First-principles data

Compound	Symmetry	Case	Theory	Remark	CBM effective mass [m0]
Sc6InN7	Immm	+2.25% shear strain between [100] and [001]	LDA	doubtful: the gap is so narrow that the bands may be inverted	0.24
MgPbO2	Amm2	-1% biaxial strain in the (010) plane	PBEsol	-	0.40
CaReH₉	P6₃/mmc, #194	-	PBE	-	1.58
Al4As3Sb	Cm	+4.5% biaxial strain in the (010) plane	PBEsol	doubtful: the gap is so narrow that the bands may be inverted	0.07
β-CsPbI₃	-	-	r2SCAN	-	0.20
GaAl₃N₄	Cm, #8	under biaxial strain of +1% in the (001) plane, other dimensions fixed	PBEsol	-	0.26
TaNb₂BiO₁₀	Amm2, #38	-	PBE	-	1.01
CdSnMg₂O₄	Imm2, #44	-	PBEsol	-	0.77
Li₈S₃O	Pm3̄m, #221	+2.25% equibiaxial strain in (001)	r2SCAN	-	0.47
Li₂NbAsO₆	R3, #146	-	LDA	-	1.16
Pb₂ZrSnO₆	P4mm, #99	-	rSCAN	-	0.35
Y₂PbSnO₆	R32, #155	-	PBEsol	-	4.35